Calculated properties

formula, symmetry, functional, d_NN(Sn–O) [angstrom], d_NN(Ni–O) [angstrom]
NiSnO₃ (nickel tin oxide), #148, r²SCAN+U, 2.03, 2.06